## CoFeMn₂ (R3m)
MACE-MPA-0 (machine-learned potential) results
remark: without LO-TO splitting
top optical phonon: 201 cm⁻¹

## NiPt₃Co₃ (R3m)
DFT (PBEsol) results
remark: without LO-TO splitting
top optical phonon: 293 cm⁻¹